Computed values

[mTASK] YLiI4 (space group #10), isolated sheet, 2 ML: conduction band minimum below the vacuum level = 2.9 eV
[PBEsol+D3(BJ)] HBiSe2O6 (space group #36), isolated sheet, 3 ML (remark: doubtful): conduction band minimum below the vacuum level = 3.0 eV
[vdW-DF-cx] AgBa2SbO6 (space group #87), (100)-oriented surface, slab thickness = 5.6 Å: conduction band minimum below the vacuum level = 4.9 eV
[DFT (PBEsol)] SrCuBi (space group P63/mmc), (11-20) surface, 4.6 Å film: conduction band minimum below the vacuum level = 3.0 eV
[r2SCAN meta-GGA] SnPdS (space group #29), (010)-oriented surface, slab thickness = 12.2 Å (remark: doubtful: this method may have relaxed the cell to another structure than the given one): conduction band minimum below the vacuum level = 4.3 eV
[DFT (PBEsol)] SnZn2O4 (space group #65), (110)-oriented surface, slab thickness = 9.6 Å: conduction band minimum below the vacuum level = 5.1 eV [experiment: SnZn2O4 (Fd-3m): electron affinity 4.1 eV]
[DFT-LDA] TiCs2F4Cl2 (space group #12), (010)-oriented surface, slab thickness = 3.4 Å: conduction band minimum below the vacuum level = 3.7 eV
[rVV10] BaTeSe2 (space group #15), (001)-oriented surface, slab thickness = 14.4 Å: conduction band minimum below the vacuum level = 4.4 eV
[HSE06 hybrid DFT] MgC2, (110) thin film, approx. thickness 14 Å, Si instead of the outermost C: conduction band minimum below the vacuum level = 3.5 eV
[r2SCAN meta-GGA] HgCdMgTe3 (space group #8), (010)-oriented surface, slab thickness = 9.2 Å: conduction band minimum below the vacuum level = 3.8 eV
[MS-PBEl] Al2YbSi2 (space group #164), (11-20)-oriented surface, slab thickness = 8.3 Å (remark: 4f levels left out): conduction band minimum below the vacuum level = 3.5 eV
[r2SCAN+D3(BJ)] PtSnVSe6 (space group #8), isolated sheet, number of layers: 1 (remark: doubtful): conduction band minimum below the vacuum level = 5.1 eV